DFT results

Formula; Space group; Method; Remark; Result; experiment
Cu (111) [Fm3̄m] on top of Te₃SeO₈ (001) [P1̄]; -; r2SCAN+rVV10; this method failed a lab check: work of separation; work of separation 0.389 J/m²; -
Amm2 KNbO3(010) on Fm-3m Mg2Sn(111), fit 3; -; r2SCAN+rVV10; -; "work of separation 0.999 J/m²; shortest distance across 1.91 Å; interface dipole 0.542 eV"; -
R-3m NaYS2(0001) on R-3m RbYS2(0001); -; r2SCAN+rVV10 with HSE06 band edges; -; "valence offset (film less substrate) -0.168 eV; conduction offset (film less substrate) -0.208 eV"; -
Pt (001)/NaF (001) (rock salt type) interface; -; r2SCAN+rVV10 with HSE06 band edges; -; electron barrier 4.96 eV; -
film of PtGe (101) [Pnma] on MnTe (0001) [P6₃/mmc]; -; r2SCAN+rVV10 with HSE06 band edges; this method failed a lab check: a barrier's change between two metals on one substrate; "electron barrier 0.613 eV; hole barrier 0.452 eV"; -
Au(111) on Ga2O3(01−12) (corundum structure); -; r2SCAN+rVV10 with HSE06 band edges; -; electron barrier 1.70 eV; Au on Ga2O3 (β): Schottky barrier for electrons 1.98 eV (C-V)
CsS (101) [Immm] on CdSe (110) [F4̄3m], coincidence cell 2; -; r2SCAN+rVV10 with HSE06 band edges; -; "valence offset (film less substrate) 1.41 eV; conduction offset (film less substrate) 2.73 eV"; -
Fm-3m K2O(111) on Fd-3m Ge(111); -; r2SCAN+rVV10 with HSE06 band edges; -; "valence offset (film less substrate) -0.769 eV; conduction offset (film less substrate) 1.78 eV"; -
Pb₂O₃; P2₁/c, monoclinic; HSE06; -; "complexity factor of the electrons in HSE06 2.5; electron mass in HSE06, in the lightest direction 0.58 mₑ; electron mass in HSE06, in the heaviest direction 5.25 mₑ; least vertical distance from the electrons' band to the next, near its edge, in HSE06 0.87 eV; assured complexity factor of the electrons in HSE06 2.5; assured density-of-states mass of the electrons in HSE06 2.27 mₑ"; -
β-AlAsO₄; -; r2SCAN; -; computed band gap 4.90 eV; -
Ca on AlSb(110); -; r2SCAN; -; interface energy -1.90 J/m²; -
MnFe₂Co₃; P4/mmm, tetragonal; r2SCAN; -; volume 11.5 Å³ per atom; -